At the r2SCAN on r2SCAN+rVV10 geometries level, a surface Ru atom (bonded to 9 Ru, and to O of the adsorbate; 1.2 Å below the adsorbate-free surface's top heavy atom) beside intact adsorbed acetylacetone (enol) on Ru(0001), with a quarter layer of O in hcp hollows (2×2) (coverage 0.99 per nm²) shows a Bader charge of Ru (ground state) of 0.17 e and a Bader charge of Ru (with the core hole, counting its charge) of -0.12 e.